Simulation summary

Compound; Symmetry; Method; Result
AuScO2; R-3m, No. 166; DD-r²SCANH with spin-orbit coupling; computed band-gap energy 2.99 eV
KBa3Bi4O12; Im-3m, No. 229; r2SCAN; "width of the energy window where the principal components of Re ε differ in sign 0.00 eV; lowest principal plasma energy 3.86 eV; localized surface plasmon resonance quality factor −ε1/ε2 at 633 nm 0.00; ΔR between polarizations at 633 nm 0 points; ωp,mid/ωp,max (principal values) 1; mean interband contribution to Im ε between 800 and 2500 nm 0.9"
ZnICl; Cmc2_1, No. 36; r2SCAN; computed Eg^dir 3.79 eV
AgI; R3m; r²SCAN+D4; "minimum energy spacing between the highest and second-highest valence bands near the band edge 0.00 eV; minimum eigenvalue of the hole effective-mass tensor 0.64 m_0; splitting between the top two valence bands at the VBM 0.00 eV; average in-plane me* 0.27 m_0"